DFT results

Formula; Symmetry; Method; Remark; Energy of mixing from P2SSe2 and Sb2SSe2 in the C2/m structure [meV/atom]
SbPSSe2; Cm; CAM-B3LYP; doubtful: it includes the strain energy of another functional's geometry; 40.81